DFT results

compound	case	functional	remark	solution energy (hexagonal La2O3 consumed, monoclinic HfO2 formed) [eV per La]
a free-standing (111) film of 6 cation layers cut from polar orthorhombic (Pca21) HfO2	polar axis c, 1×2 cell, with 2 × (OH⁻ added on the positive face and H⁺ added on the negative face), doped with 2 La for Hf and 1 O vacancy per 90 Å² cell, dopants in the outermost cation layer at the polarization's negative face	PBEsol on r2SCAN+rVV10 geometries	not checked against measurements; includes a lasting rearrangement of the host	-1.013